DFT results

## monoclinic HfO2 (P21/c), substitutional Zr impurity at the Hf site complexed with an interstitial Li atom
HSE results
binding energy (positive if they attract) (Fermi level at the host's own trapped hole's level): 0.01 eV
binding energy (positive if they attract) (Fermi level at mid-gap): 0.01 eV

## monoclinic ZrO2 (P21/c), Al on Zr's site next to Ca on Zr's site
PBE0 results
remark: the host may rearrange around Al_Zr–Ca_Zr(-1); the host may rearrange around Ca_Zr(0)
binding energy (positive if they attract) (Al_Zr(-1) + Ca_Zr(0) → Al_Zr–Ca_Zr(-1)): 1.31 eV

## alpha-Al2O3 (R-3c), substitutional Zr impurity at the Al site complexed with a substitutional Zr impurity at the Al site
HSE results
binding energy (positive if they attract) (Fermi level at the valence band's top): -0.31 eV
binding energy (positive if they attract) (Fermi level at mid-gap): -0.31 eV
binding energy (positive if they attract) (Fermi level at the conduction band's bottom): 1.93 eV
binding energy (positive if they attract) (between neutral defects): 1.50 eV

## monoclinic ordered Hf0.5Zr0.5O2 (Pc), substitutional Al impurity at the Zr site complexed with a substitutional Sr impurity at the Hf site, ordered alloy phase
HSE results
binding energy (positive if they attract) (Al_Zr(-1) + Sr_Hf(-2) → Al_Zr–Sr_Hf(-3)): -0.03 eV